Calculated properties

PBEsol ΔSCF on r2SCAN+rVV10 geometries gives a surface Ga atom (bonded to 4 O, and to O of the adsorbate; 1.1 Å below the adsorbate-free surface's top heavy atom) beside the adsorbed product of the step O-WF5* + H2O → O-WF4(OH)* + HF (earlier: WF6 binds at O-H and loses F as HF) on a-InGaZnO4 with OH coverage of 6.9 nm⁻² (0.86 nm⁻² coverage) (remark: its lab check passed, but had no case like this; one small patch, and a learned potential made the glass; the surface is metastable, as it has a lower form; its calibration, in a metal, may not carry over; the product may have lower forms) a core-level Ga 2p3/2 binding energy (from the vacuum level of the adsorbate-free surface, calibrated to one measured line) of 1122.09 eV.